formula	symmetry	system	theory	remark	result
Hf0.5Zr0.5O2 in the tetragonal P42/nmc structure with Bi replacing 18.8% of the cations, charge-balanced by vacancies on 4.69% of the O sites	-	zero stress, one Hf13Zr13Bi6O61 special quasirandom structure (SQS)	r2SCAN+rVV10	the tetragonal cell is distorted, and is tetragonal only on average	V per cation 34.73 Å3
the gas-phase ion-pair formation e⁻ + GaMe(hfac) → Ga(hfac)⁻ + CH3⁺ + e⁻	-	hfac: hexafluoroacetylacetonato	r2SCAN-D4//ωB97X-D3(BJ)	not checked against measurements	thermodynamic threshold energy at 0 K 9.59 eV
surface reaction CH3C_ads → CH3_ads + C_ads at the Si-terminated (111) surface of NiSi2	-	-	optB88-vdW//rev-vdW-DF2	the same calculation in rev-vdW-DF2 missed its lab check; a stray imaginary mode, so a lower structure may lie near	forward barrier E_a,fwd, referenced to the adsorbed reactant 2.21 eV
metal-to-metal interface of fcc Rh(111) with an interfacial Cl dose of 12.4 × 10¹⁴ at/cm²	-	written from bottom to top, close-packed rows parallel, upper lead a twin of the lower	r2SCAN	this method missed its lab check; an idealized interface; a small or negative work is unsure; it has moments that may be an artifact	separation energy per unit area at the weakest plane 0.05 J/m^2
the reaction NbBr* → Nb* + Br* on Si-terminated NbSi2(10-12)	-	-	rev-vdW-DF2	this method missed its lab check	forward barrier E_a,fwd, referenced to the adsorbed reactant 1.02 eV
amorphous Si3N4 with 4.3×10¹⁴ cm⁻² NH2 and 4.3×10¹⁴ cm⁻² NH	-	reaction N-H* + Ru(EtCp)(dmpd) → N-Ru(dmpd)* + EtCpH (Ru(EtCp)(dmpd) = (2,4-dimethylpentadienyl)(ethylcyclopentadienyl)ruthenium) at a full inhibitor layer of acetic acid (bound by AcOH + NH2* → C2H3O2* + NH3; 4.3 per nm²), less one molecule per cell,, 1.16 nm² surface unit cell, gas-phase pressure of 10 Pa	transition-state theory on HSE06-D3(BJ)//r2SCAN+rVV10	not checked against measurements; a spectator ligand has slipped on or left its metal; its edge-sharing tetrahedra may be unusually reactive; one patch of a glass that a learned potential made; the slab has a lower form; with estimated vibrations	lg(r_net / s⁻¹) per site, competing pathways excluded, T = 150 °C -28.8; lg(r_net / s⁻¹) per site, competing pathways excluded, T = 250 °C -23.8; lg(r_net / s⁻¹) per site, competing pathways excluded, T = 350 °C -20.4
Sr on the Hf sublattice at the 180° domain boundary on (010) in polar orthorhombic Hf0.5Zr0.5O2 (Pca2_1, No. 29)	-	tetragonal distortion pattern retained, polar layers in registry, alternating (001) cation planes, q = -2, defect at fractional coordinates (0, 0, 0) of the nonpolar parent, 53 Å² of wall per defect	PBEsol on r2SCAN+rVV10 geometries	not checked against measurements; the wall slides freely from some places; the wall is held partway through a step, so it depends on the defects' spacing; uncorrected for its images' field, which can attract the wall	energy of attraction between the defect and the domain wall (negative if they repel) 0.223 eV
Si_2O≡Si dangling bond near the Si(001)/Al2O3 interface	-	0.6 Å into the Si from interface 1, the upper (001) face of Si against Al2O3, total charge 0, reaction: Si• + H2O → Si-OH + H	LC-ωPBE	one path at one site in one model; the released atom ends up bonded, not free; an end point may not be fully relaxed; the path dips below its start; not checked against measurements	IS energy referenced to the separated reactants, neutral dangling bond and gas-phase H2O -0.02 eV
GaF3(01-12) at its fivefold site	-	reaction Ga(acac)* + F* + Hacac(g) → Ga(acac)2* + HF(g) at a top Ga atom (originally bonded to 5 F), 2.01 nm² cell	HSE06-D3(BJ)//r2SCAN+rVV10	not checked against measurements; a state may be metastable	ligand-uptake reaction energy 0.30 eV
gas-phase silylation Pt(MeCp)(CH3)3 + Si2H6 → Pt(MeCp)(SiH3)(CH3)2 + SiH3CH3	-	-	r2SCAN-D4//ωB97X-D3(BJ)	not checked against measurements; part of the path wasn't followed, so the barrier may be higher; a far lower saddle may exist	singlet TS enthalpy relative to isolated reactants (T = 298 K) 138.0 kJ mol⁻¹
initially bare amorphous InGaZnO4, after adsorbing 6.0 HF per nm²	-	1.16 nm² cell	r2SCAN+rVV10	a rebuilt layer, which a real surface needn't reach; from a provisional projection; one patch of a glass that a learned potential made	mean F-In ICOHP (added F bonded to 1 In and 1 Zn) -4.03 eV; mean F-In bond order ICOBI (added F bonded to 1 In and 1 Zn) 0.39; mean F-Zn ICOHP (added F bonded to 1 In and 1 Zn) -1.02 eV; mean F-Zn bond order ICOBI (added F bonded to 1 In and 1 Zn) 0.12
amorphous TiO2 with 4.1×10¹⁴ OH/cm²	-	reaction O-H* + Ru(EtCp)2 → O-Ru(EtCp)* + EtCpH (Ru(EtCp)2 = bis(ethylcyclopentadienyl)ruthenium) at a full inhibitor layer of bis(dimethylamino)dimethylsilane (bound by SiMe2(NMe2)2 + H* → SiC4H12N* + C2H7N; 2.0 per nm²), lateral cell area: 1.46 nm²	HSE06-D3(BJ)//r2SCAN+rVV10	not checked against measurements; one patch of a glass that a learned potential made	reaction energy from the separated reactants to the adsorbed products 1.25 eV; reaction energy from the separated reactants to the separated products 1.95 eV
dried a-SiO2 substrate with strained Si exposed at the surface and free OH at 1.4 groups/nm²	-	B2H6 adsorbed, lateral cell area: 1.45 nm²	transition-state theory on ωB97M-V//r2SCAN+rVV10	not checked against measurements; one patch of a glass that a learned potential made; the slab has a lower form	Arrhenius activation energy for molecular desorption (250 °C) 0.30 eV; log10[k_des,mol (s⁻¹)] at 150 °C 10.7; log10[k_des,mol (s⁻¹)] at 250 °C 11.4; log10[k_des,mol (s⁻¹)] at 350 °C 11.9; log10[k_des,mol (s⁻¹)] at 450 °C 12.2
ZnSrSb2	Pnma	r2SCAN-optimized geometry with lattice parameters b < c < a	PBEsol	without dispersion, so weakly bound layers or chains may lie too far apart; its Fermi surface is small, so slight doping could change this greatly	ρ₀λ product along a (constant mean free path approximation) 393 ×10⁻¹⁶ Ω m²; resistivity–mean free path product for transport along b, constant-λ approximation 113 ×10⁻¹⁶ Ω m²; ρ₀λ product along c (constant mean free path approximation) 249 ×10⁻¹⁶ Ω m²; constant-mean-free-path ρλ (harmonic mean over the three principal axes) 195 ×10⁻¹⁶ Ω m²
clean (0001) surface of ruthenium	-	C atom (in C2H5Ga; bonded to 3 H and C) of reacted GaEt3 (split into C2H5Ga (on Ru) and 2 × C2H5 (on Ru)), 0.99 nm⁻² coverage	r2SCAN on r2SCAN+rVV10 geometries	other products may be lower	atoms-in-molecules (AIM) charge on C in the ground state -0.01 e
clean (0001)-oriented α-Al2O3 surface	-	surface Al atom (bonded to 3 O, and to Cl of the adsorbate; 0.5 Å above the adsorbate-free surface's top heavy atom) beside the adsorbed product of the step HfCl4 → HfCl3* + Cl*, 0.73 nm⁻² coverage	PBEsol ΔSCF on r2SCAN+rVV10 geometries	its lab check passed, but had no case like this; its calibration, in a metal, may not carry over; the product may have lower forms	aluminum 2p3/2 ionisation energy referred to the adsorbate-free surface's vacuum level after calibration against a single measured line 77.71 eV
δ-ZnCl2 cut to expose its (100) plane	-	top Zn atom (originally bonded to 4 Cl) carrying 1 en (en = ethylenediamine), lateral cell area of 1.82 nm²	r2SCAN+rVV10	-	q_Bader(Zn) 1.24 e; total ligand charge by Bader partitioning 0.24 e; Δz(Zn), outward positive 0.92 Å; length of the shortest bond between Zn and a surface atom 2.39 Å; number of remaining Zn–surface bonds 4
the gas-phase dissociative ionization e⁻ + InMe2Br → InMeBr + CH3⁺ + 2 e⁻	-	-	PBE0-D3(BJ)//ωB97X-D3(BJ)	not checked against measurements	thermodynamic threshold energy at 0 K 12.53 eV
fluorine incorporated in place of oxygen in an amorphous oxide of In, Ga and Zn in the atomic ratio 1:3:6	-	O site originally coordinated by three In (2.12, 2.29, 2.41 Å) and one Zn (2.15 Å)	DD-PBE0	a learned potential made the glass; not checked against measurements; one site in one model	(+1/-1) charge transition level below the CBM 0.15 eV
substitutional Sn impurity at a lattice site 2.3 Å beneath the (111) surface of Pd	-	-	BEEF-vdW on rescaled rev-vdW-DF2 geometries	the same calculation in rev-vdW-DF2 missed its lab check on pure metals	substitutional defect formation energy with chemical potentials from solid α-Sn and solid Pd -2.38 eV; energy of the impurity at this site relative to the same kind of site 4.5 Å deep (negative means more stable here) -0.12 eV
H-terminated Si0.5Ge0.5(100)-(2×1) (one H per dimer atom)	-	Br atom (bonded to Hf; one of 4 alike) of intact adsorbed HfBr4, 0.82 nm⁻² coverage	PBEsol ΔSCF on r2SCAN+rVV10 geometries	its lab check passed, but had no case like this; one random arrangement of the alloy	bromine 3d5/2 ionisation energy referred to the adsorbate-free surface's vacuum level after calibration against a single measured line 74.38 eV
free pair of neutral potassium and tin atoms	-	lowest-energy electronic solution found, head-on encounter, energy as E_CM	scalar-relativistic MP2	not checked against measurements	apsis of the collision at 1 eV 2.310 Å; apsis of the collision at 3 eV 2.112 Å; apsis of the collision at 10 eV 1.769 Å; apsis of the collision at 30 eV 1.454 Å; apsis of the collision at 100 eV 1.123 Å; apsis of the collision at 300 eV 0.842 Å
bare tungsten(110)	-	reaction SiH(NMe2)3 → Si(NMe2)3* + H* (SiH(NMe2)3 = tris(dimethylamino)silane) at a full inhibitor layer of butanethiol (bound by BuSH → C4H9* + S* + ½ H2; 2.7 per nm²), less one molecule per cell,, 1.48 nm² surface unit cell, gas-phase pressure of 10 Pa	transition-state theory on optB88-vdW//r2SCAN+rVV10	not checked against measurements; assumes that the H is carried off; the inhibitors move aside, over an unknown barrier; with estimated vibrations	lg(r_net / s⁻¹) per site, competing pathways excluded, T = 150 °C 4.3; lg(r_net / s⁻¹) per site, competing pathways excluded, T = 250 °C 4.3; lg(r_net / s⁻¹) per site, competing pathways excluded, T = 350 °C 4.2
a 3-atom Co cluster on bare GaAs(110)	-	lowest form found, including any reaction with the surface	PBEsol	the same calculation in r2SCAN+rVV10 missed its lab check; an atom lies within the surface; it reacts with the surface, and a lower structure may well be missing; its magnetic state differs between methods	energy gain per atom on clustering of isolated adatoms (positive if clustering is favorable) 0.65 eV; E_form per atom (vs. bulk metal) 1.11 eV; average binding energy per atom of the supported cluster, free-atom reference (positive = bound) 4.71 eV